We ran PBEsol on SrCuTaS4 (110) (P2_1/m) (9.2 Å thick film) and found that its E_surf is 0.3 J/m². When Mn2Fe3Al3 (010) (Immm) (5.9 Å thick film) is calculated with r2SCAN (remark: doubtful: it includes the strain energy of another functional's geometry), the E_surf is 2.0 J/m². We ran vdW-DF3-opt2 on Sc4GeO8 (100) (C2/m) (15.1 Å thick film) (remark: doubtful: it includes the strain energy of another functional's geometry) and found that its E_surf is 1.4 J/m². We ran PBEsol on Pd3Se (110) (Cmcm) (4.5 Å thick film) and found that its E_surf is 1.3 J/m².